Computed values

Crystal	Symmetry	System	Functional	Electronic density of states near the Fermi level (within about 0.2 eV) [states/eV per atom]	Total energy per atom referenced to zero strain [meV atom⁻¹]	Axial stress under uniaxial loading (tensile positive) [GPa]
TiNbAl₆	Cmmm	under uniaxial strain of -1.5% in the [100] direction, other dimensions fixed	DFT-PBE	0.311	3.333	-4.643